First-principles data

| compound | system | theory | remark | result |
|---|---|---|---|---|
| clean alpha-Al2O3 (0001) | ordered monolayer of the thiol C8H18S (R-SH → RS* + H*, R = octyl, H* on a surface anion) | optB88-vdW on rev-vdW-DF2 geometries | this kind of calculation missed its lab check | packing density with the lowest energy per molecule (out of 2.56, 3.41 and 5.11) 2.56 molecules/nm² |
| α-cristobalite SiO2(101) with 4.9 Q³ silanols per nm² | ordered monolayer of the silanetriol C12H12O3Si (O-H* + R-Si(OH)3 → O-Si(OH)2R* + H2O, R = biphenyl-4-yl) | rev-vdW-DF2 | this kind of calculation missed its lab check; the silanes aren't cross-linked; at one density or more, includes a rearrangement of the surface | packing density with the lowest energy per molecule (out of 2.45 and 4.9) 2.45 molecules/nm² |
| bare Ru(0001) | ordered monolayer of the carboxylic acid C11H5F17O2 (R-COOH → RCOO* + ½ H2, R = 1H,1H,2H,2H-perfluorodecyl) | optB88-vdW on rev-vdW-DF2 geometries | this kind of calculation missed its lab check | packing density with the lowest energy per molecule (out of 2.27, 2.65 and 3.17) 3.17 molecules/nm² |
| Si(111):H (1 H per topmost Si) | ordered monolayer of the alkene C6H12 (Si-H* + R-CH=CH2 → Si-CH2CH2R*, R = butyl) | BEEF-vdW on rev-vdW-DF2 geometries | this kind of calculation missed its lab check | packing density with the lowest energy per molecule (out of 3.13, 3.91 and 5.21) 3.13 molecules/nm² |
| adsorbate-free Cu2O(111) | ordered monolayer of C6H6O (R-OH → RO* + H*, R = phenyl, H* on a surface anion) | BEEF-vdW on rev-vdW-DF2 geometries | this kind of calculation missed its lab check; a non-stoichiometric surface may be more stable; at one density or more, not every molecule is bonded to the surface; at one density or more, protons moved, so the layer isn't quite the equation's product; at one density or more, includes a rearrangement of the surface | packing density with the lowest energy per molecule (out of 3.23 and 4.84) 3.23 molecules/nm² |
| bare Cu(100) | ordered monolayer of the thiol C4H10S (R-SH → RS* + ½ H2, R = butyl) | r2SCAN+rVV10 on rev-vdW-DF2 geometries | this kind of calculation missed its lab check; without the metal adatoms that real thiolates bind | packing density with the lowest energy per molecule (out of 3.94, 4.51 and 5.26) 3.94 molecules/nm² |
| clean TiO2 anatase (101) | ordered monolayer of the carboxylic acid C19H38O2 (R-COOH → RCOO* + H*, R = octadecyl, H* on a surface anion) | optB88-vdW on rev-vdW-DF2 geometries | this kind of calculation missed its lab check | packing density with the lowest energy per molecule (out of 2.58, 3.45 and 5.17) 3.45 molecules/nm² |
| bare monoclinic HfO2(-111) | ordered monolayer of the phosphonic acid C10H6F17O3P (R-PO(OH)2 → RPO3H* + H*, R = 1H,1H,2H,2H-perfluorodecyl, H* on a surface anion) | r2SCAN+rVV10 on rev-vdW-DF2 geometries | this kind of calculation missed its lab check; at one density or more, protons moved, so the layer isn't quite the equation's product | packing density with the lowest energy per molecule (out of 2.29 and 3.44) 2.29 molecules/nm² |
| β-Si3N4(0001) surface with 6.0 OH/nm² and 6.0 NH/nm² | ordered monolayer of the silanetriol C11H26O3Si (O-H* + R-Si(OH)3 → O-Si(OH)2R* + H2O, R = undecyl) | r2SCAN+rVV10 on rev-vdW-DF2 geometries | this kind of calculation missed its lab check; the silanes aren't cross-linked | packing density with the lowest energy per molecule (out of 2 and 4) 2.00 molecules/nm² |
| bare (110)-oriented molybdenum surface | ordered monolayer of the amine C8H19N (R-NH2 → RNH2*, R = octyl) | optB88-vdW on rev-vdW-DF2 geometries | this kind of calculation missed its lab check | packing density with the lowest energy per molecule (out of 3.58, 4.09 and 4.77) 3.58 molecules/nm² |
| bare (110)-oriented tungsten surface | ordered monolayer of the carboxylic acid C12H24O3 (R-COOH → RCOO* + ½ H2, R = 11-hydroxyundecyl) | r2SCAN+rVV10 on rev-vdW-DF2 geometries | this kind of calculation missed its lab check; at one density or more, a carboxylate has bent over, and binds through its carbon too | packing density with the lowest energy per molecule (out of 3.54, 4.04 and 4.72) 3.54 molecules/nm² |
| bare (0001)-oriented cobalt surface | ordered monolayer of the carboxylic acid C7H6O2 (R-COOH → RCOO* + ½ H2, R = phenyl) | optB88-vdW on rev-vdW-DF2 geometries | this kind of calculation missed its lab check | packing density with the lowest energy per molecule (out of 3.17, 3.81 and 4.76) 4.76 molecules/nm² |
| bare (111)-oriented gold surface | ordered monolayer of the thiol C11H25NS (R-SH → RS* + ½ H2, R = 11-aminoundecyl) | r2SCAN+rVV10 on rev-vdW-DF2 geometries | this kind of calculation missed its lab check; without the metal adatoms that real thiolates bind; without the herringbone reconstruction | packing density with the lowest energy per molecule (out of 3.92, 4.58 and 5.49) 3.92 molecules/nm² |
| bare monoclinic ZrO2(-111) substrate | ordered monolayer of the phosphonic acid C8H19O3P (R-PO(OH)2 → RPO3H* + H*, R = octyl, H* on a surface anion) | BEEF-vdW on rev-vdW-DF2 geometries | this kind of calculation missed its lab check; at one density or more, a proton has passed between the heads, so the equation gives their average form; at one density or more, protons moved, so the layer isn't quite the equation's product | packing density with the lowest energy per molecule (out of 2.25 and 4.51) 2.25 molecules/nm² |
| bare TiN(100) | ordered monolayer of the alkyne C14H26 (R-C≡CH → RCC* + ½ H2, R = dodecyl) | optB88-vdW on rev-vdW-DF2 geometries | this kind of calculation missed its lab check | packing density with the lowest energy per molecule (out of 3.2, 3.74 and 4.48) 3.20 molecules/nm² |
| bare monoclinic WO3(001) | ordered monolayer of the thiol C12H10S (R-SH → RS* + H*, R = biphenyl-4-yl, H* on a surface anion) | BEEF-vdW on rev-vdW-DF2 geometries | this kind of calculation missed its lab check; at one density or more, protons moved, so the layer isn't quite the equation's product | packing density with the lowest energy per molecule (out of 1.84 and 3.69) 3.69 molecules/nm² |